{"formula": "SnPbSeTe", "sg": "P4/mmm", "case": "+2.4% biaxial strain in the (001) plane", "xc": "PBE", "E(ε) − E(0) [meV/atom]": 11.66, "half-trace of the in-plane stress tensor (compression negative) [GPa]": 2.394}
{"formula": "SnGaMo3Zr3", "sg": "R3", "case": "at 9 GPa", "xc": "PBEsol", "length of lattice vector a [angstrom]": 7.302, "c [angstrom]": 8.838, "volumetric mass density [g/cm3]": 9.154, "mean nearest-neighbor separation [angstrom]": 2.597, "minimum first-shell coordination distance d_min of Sn [angstrom]": 2.841, "largest Sn–ligand distance in the first coordination shell [angstrom]": 2.946}
{"formula": "ReW3S8", "sg": "P-6m2", "xc": "GFN1-xTB (tight binding)", "remark": "doubtful: it relaxed to a cell whose proportions differ from the given one's by over 8%", "mean atomic volume [Å³/atom]": 17}
{"formula": "ordered PtAs1.75Sb0.25", "sg": "R3", "xc": "r²SCAN", "remark": "doubtful: it includes the strain energy of another functional's geometry", "formation energy per atom [eV atom⁻¹]": -0.6}